Simulation summary

When NbAu₄ in R3̄m is calculated with PBEsol+DMFT, the largest lasting moment of a d shell in the paramagnet is 0.134 μB, the largest instantaneous moment of a d shell is 1.760 μB and the mass enhancement of the quasiparticles is 1.074.
We ran PBEsol+DMFT on Ti₅CrRh₄ in P4/mmm and found that its largest lasting moment of a d shell in the paramagnet is 0.292 μB, its largest instantaneous moment of a d shell is 1.955 μB and its mass enhancement of the quasiparticles is 1.206.
When a (100) film of FeIr2Rh (about 8 Å thick ({110} on the underlying tetragonal axes), with Ru for the outermost Fe) is calculated with PBEsol+DMFT, the largest lasting moment of a d shell in the paramagnet is 1.721 μB, the largest instantaneous moment of a d shell is 2.366 μB and the mass enhancement of the quasiparticles is 1.819.
When Ti₃IrCo₂ in P4/mmm is calculated with PBEsol+DMFT, the largest lasting moment of a d shell in the paramagnet is 0.491 μB, the largest instantaneous moment of a d shell is 1.627 μB and the mass enhancement of the quasiparticles is 1.555.
We ran PBEsol+DMFT on a (110)-oriented surface of MnRhPtAl in F4̄3m (4.3 Å slab) and found that its largest lasting moment of a d shell in the paramagnet is 4.068 μB and its largest instantaneous moment of a d shell is 4.152 μB.
We ran PBEsol+DMFT on Hf₃FePt₁₂ in P4/mmm and found that its largest lasting moment of a d shell in the paramagnet is 3.130 μB and its largest instantaneous moment of a d shell is 3.229 μB.
We ran PBEsol+DMFT on Nb substituting for Si in In2Si2O7 in Fd-3m (1 in 8) and found that its largest lasting moment of a d shell in the paramagnet is 0.412 μB and its largest instantaneous moment of a d shell is 1.427 μB.
We ran PBEsol+DMFT on Tl2MnBr2Cl4 in I4/mmm and found that its largest lasting moment of a d shell in the paramagnet is 3.210 μB and its largest instantaneous moment of a d shell is 3.423 μB.
When rhombohedral La₂MnNiO₆ is calculated with PBEsol+DMFT, the largest lasting moment of a d shell in the paramagnet is 2.961 μB and the largest instantaneous moment of a d shell is 3.151 μB.
We ran PBEsol+DMFT on a (101̄0)-oriented surface of MnCo in P3̄m1 (4.2 Å slab) and found that its largest lasting moment of a d shell in the paramagnet is 2.142 μB and its largest instantaneous moment of a d shell is 2.843 μB.
When Sc₃Ru₂Al in P4/mmm is calculated with PBEsol+DMFT, the largest lasting moment of a d shell in the paramagnet is 0.047 μB, the largest instantaneous moment of a d shell is 1.439 μB and the mass enhancement of the quasiparticles is 1.050.
We ran PBEsol+DMFT on substitutional Ta on the Zr site (Ta_Zr) (next to 6 Cu and 6 P) in Zr₃Fe₂Cu₂P₄ in P3̄m1 (1 out of 9) and found that its largest lasting moment of a d shell in the paramagnet is 0.319 μB and its largest instantaneous moment of a d shell is 1.734 μB.
When substitutional Ti on the Ga site (Ti_Ga) in chalcopyrite copper gallium sulfide (25% Ti doping) is calculated with PBEsol+DMFT, the largest lasting moment of a d shell in the paramagnet is 0.978 μB and the largest instantaneous moment of a d shell is 1.571 μB.
We ran PBEsol+DMFT on the (010) surface of RhPtGe2 in Pmn21 (5.5 Å film) and found that its largest lasting moment of a d shell in the paramagnet is 0.070 μB, its largest instantaneous moment of a d shell is 1.163 μB and its mass enhancement of the quasiparticles is 1.044.
We ran PBEsol+DMFT on substitutional Zn on the Cu site (Zn_Cu) in TiCo₄Cu in F4̄3m (1 out of 4) and found that its largest lasting moment of a d shell in the paramagnet is 0.451 μB and its largest instantaneous moment of a d shell is 1.626 μB.
We ran PBEsol+DMFT on SrMnIrP₂ in I4̄m2 and found that its largest lasting moment of a d shell in the paramagnet is 0.613 μB, its largest instantaneous moment of a d shell is 2.025 μB and its mass enhancement of the quasiparticles is 1.482.
When substitutional Ir on the Pt site (Ir_Pt) in Rh₂PtNi in P4/mmm (1 out of 8) is calculated with PBEsol+DMFT, the largest lasting moment of a d shell in the paramagnet is 0.355 μB and the largest instantaneous moment of a d shell is 1.282 μB.
When a neutral Cd vacancy defect (Vac_Cd) in CdMnBr₄ in R3̄m (calculated in a cell of 24 atoms) is calculated with PBEsol+DMFT, the largest lasting moment of a d shell in the paramagnet is 4.864 μB and the largest instantaneous moment of a d shell is 4.878 μB.
We ran PBEsol+DMFT on TiBi in P2₁3 and found that its largest lasting moment of a d shell in the paramagnet is 0.181 μB, its largest instantaneous moment of a d shell is 1.710 μB and its mass enhancement of the quasiparticles is 1.249.
When substitutional Pt on the Mn site (Pt_Mn) (5-fold site) in η-manganese(II) nitride (1 out of 24) is calculated with PBEsol+DMFT, the largest lasting moment of a d shell in the paramagnet is 4.456 μB and the largest instantaneous moment of a d shell is 4.522 μB.
When substitutional Sb on the Ni site (Sb_Ni) in Cr3Si-type V₃Ni (12.5% Sb doping) is calculated with PBEsol+DMFT, the largest lasting moment of a d shell in the paramagnet is 0.309 μB and the largest instantaneous moment of a d shell is 1.927 μB.
When a (101̄0)-oriented surface of Fe₃Al (triiron aluminide) in P6₃/mmc (8.8 Å slab) is calculated with PBEsol+DMFT, the largest lasting moment of a d shell in the paramagnet is 2.267 μB and the largest instantaneous moment of a d shell is 2.583 μB.
We ran PBEsol+DMFT on a (110)-oriented surface of FePtCu₂ in P4mm (5.7 Å slab) and found that its largest lasting moment of a d shell in the paramagnet is 2.805 μB and its largest instantaneous moment of a d shell is 2.930 μB.
When Y₆NiGe₂ in P6̄2m is calculated with PBEsol+DMFT, the largest lasting moment of a d shell in the paramagnet is 0.061 μB, the largest instantaneous moment of a d shell is 1.047 μB and the mass enhancement of the quasiparticles is 1.030.
We ran PBEsol+DMFT on RuWO₅ in Pmma and found that its largest lasting moment of a d shell in the paramagnet is 0.148 μB and its largest instantaneous moment of a d shell is 1.502 μB.
We ran PBEsol+DMFT on MgCr6P4 in P-6m2 and found that its largest lasting moment of a d shell in the paramagnet is 0.655 μB and its largest instantaneous moment of a d shell is 2.038 μB.
We ran PBEsol+DMFT on Sc₄TiMnNi₆ in P3̄m1 and found that its largest lasting moment of a d shell in the paramagnet is 2.802 μB and its largest instantaneous moment of a d shell is 3.131 μB.
When NbSnS₂Se₂ in P3̄m1 is calculated with PBEsol+DMFT, the largest lasting moment of a d shell in the paramagnet is 0.200 μB and the largest instantaneous moment of a d shell is 1.711 μB.
When Co₃Cu in P4/mmm is calculated with PBEsol+DMFT, the largest lasting moment of a d shell in the paramagnet is 0.815 μB, the largest instantaneous moment of a d shell is 1.610 μB and the mass enhancement of the quasiparticles is 2.293.
We ran PBEsol+DMFT on a (110)-oriented surface of VCrRuGa in F4̄3m (4.2 Å slab) and found that its largest lasting moment of a d shell in the paramagnet is 3.042 μB and its largest instantaneous moment of a d shell is 3.428 μB.
We ran PBEsol+DMFT on LiMn₃Pt₄Sn₄ in P4̄3m and found that its largest lasting moment of a d shell in the paramagnet is 3.858 μB and its largest instantaneous moment of a d shell is 3.966 μB.
We ran PBEsol+DMFT on ZrMn₆Ge₆ in P6/mmm and found that its largest lasting moment of a d shell in the paramagnet is 1.662 μB and its largest instantaneous moment of a d shell is 2.465 μB.